ordered Mg0.5Zn0.5SnO3 [No. 146], neutral vacant Sn site (site 2 of 2), 40-site supercell, all Δμ = 0 relative to the elemental phases by MACE-MPA-0+D3(BJ) (machine-learned potential) -> formation energy 10.31 eV
NbZr3O8 [No. 25], neutral vacant O site (site 2 of 6), 24-site supercell, all Δμ = 0 relative to the elemental phases by SevenNet-0 (machine-learned potential) -> formation energy 5.57 eV
zinc-blende ZnSe, neutral vacant Se site, supercell of 32 atoms, under zinc-rich conditions by PBEsol -> formation energy 2.38 eV
ordered Ge0.25Si0.75O2 [No. 5], neutral interstitial O, 24-site supercell, all Δμ = 0 relative to the elemental phases by MACE-MPA-0 (machine-learned potential) -> formation energy 1.73 eV
ordered FeSi0.75Ge0.25 [No. 146], neutral antisite Si on the Fe sublattice (next to 6 Fe, 1 Ge and 6 Si), 32-site supercell, all Δμ = 0 relative to the elemental phases by r2SCAN+rVV10 (remark: doubtful: it includes the strain energy of another functional's geometry) -> formation energy 0.87 eV
TiW2CN2 [P-6m2], neutral C-on-N antisite, 24-atom cell, from the pure elements by r2SCAN -> formation energy 1.61 eV
cubic gallium arsenide, neutral vacant As site, supercell of 32 atoms, under gallium-rich conditions by PBEsol (remark: doubtful) -> formation energy 2.69 eV
GaAl4As3Sb2 [Cm], neutral Al interstitial, 30-atom cell, from the pure elements by RPBE (remark: doubtful: it includes the strain energy of another functional's geometry) -> formation energy 2.98 eV
NbVO5 [No. 9], neutral vacant vanadium site, 28-site supercell, all Δμ = 0 relative to the elemental phases by rev-vdW-DF2 (remark: doubtful: it includes the strain energy of another functional's geometry) -> formation energy 15.20 eV
C15 HfFe2 [No. 227], neutral O at an interstitial site, supercell of 24 atoms, under hafnium-rich conditions by PBE (remark: doubtful) -> formation energy -1.31 eV
Sb2STe2 [No. 156], neutral vacant Te site (site 2 of 6), 45-site supercell, all Δμ = 0 relative to the elemental phases by PET-OMat-S+D3(BJ) (machine-learned potential) (remark: doubtful: the cells may differ in a second way, such as a distortion that only some of them made, so their differences needn't come from the stated change) -> formation energy 1.51 eV
HfZrO4 [Pc], neutral O vacancy (site 3 of 4), 24-atom cell, from the pure elements by MACE-MPA-0 (machine-learned potential) -> formation energy 6.22 eV
Sc3TiN4 [No. 221], neutral vacant N site (next to 6 Sc), 32-site supercell, all Δμ = 0 relative to the elemental phases by PET-OMat-S (machine-learned potential) -> formation energy 3.69 eV
ordered Bi2S1.5Te1.5 [No. 2], neutral antisite S on the Te sublattice (3-fold site), 30-site supercell, all Δμ = 0 relative to the elemental phases by SevenNet-0+D3(BJ) (machine-learned potential) -> formation energy -0.26 eV
BaTa3O6 [Cm], neutral Ta vacancy, 30-atom cell, from the pure elements by r2SCAN (remark: doubtful: it includes the strain energy of another functional's geometry) -> formation energy -0.12 eV
Ge7Si [P3m1], neutral Ge vacancy (site 1 of 7), 32-atom cell, Si-rich by LDA (remark: doubtful: it includes the strain energy of another functional's geometry) -> formation energy 2.73 eV